Calculated properties

Within r²SCAN, Pb4Sn4S2Te5Se [#10] is found to have an excess enthalpy over a mechanical mixture of R-3m Pb2Sn2SSe3 and R-3m Pb2Sn2STe3 of 6.677 meV/atom.
Within GGA-PBEsol, Pb4Sn4S2Te3Se3 [#10] (remark: doubtful: the cell and its end members may not have kept one structure) is found to have an excess enthalpy over a mechanical mixture of R-3m Pb2Sn2SSe3 and R-3m Pb2Sn2STe3 of 21.51 meV/atom.